interstitial H near the interface of amorphous HfO2 on amorphous SiO2 (4.0 Å into the amorphous HfO2 from interface 2, bonded to 1 O at charge +1, bonded to 3 Hf at charge -1) was studied in HSE06 hybrid DFT (remark: one site in one model; a metastable level; the H stays a proton, with its electrons on the stack's own atoms; not converged with the cell's size; this method missed its lab check; includes rebonding), where its unrelaxed trap level (0 → +1, initial-state geometry) above the valence band top of amorphous HfO₂ equals 3.43 eV, its Franck-Condon shift in the final state of the 0 → +1 charge transition equals 1.58 eV and its ΔQ (+1/0) equals 7.4 amu^½ Å.

O-vacancy defect near the interface of an amorphous HfO₂ film on amorphous Al₂O₃ (z = 0.5 Å into a-HfO₂ (z = 0 at interface 2), bonding neighbors: 1 Al, 3 Hf) was studied in HSE06 hybrid DFT (remark: one site in one model; a metastable level; not converged with the cell's size; this method missed its lab check; includes rebonding), where its unrelaxed trap level (-1 → -2, initial-state geometry) above the valence band top of amorphous HfO₂ equals 5.62 eV, its Franck-Condon shift in the final state of the -1 → -2 charge transition equals 1.77 eV, its unrelaxed trap level (-2 → -1, initial-state geometry) above the valence band top of amorphous HfO₂ equals 2.89 eV, its Franck-Condon shift in the final state of the -2 → -1 charge transition equals 0.96 eV and its ΔQ (-1/-2) equals 15.0 amu^½ Å.